Formula & Symmetry & System & Functional & Result & lab value \\
\hline
B1 HfN & - & - & r²SCAN & bulk modulus 292 GPa & bulk modulus 260 GPa \\
AlScIn4N6 & P3m1, no. 156 & pressurized to 15 GPa & PET-OMat-S (machine-learned potential) & lowest optical phonon at the zone centre (negative if imaginary) 43.44 cm⁻¹ & - \\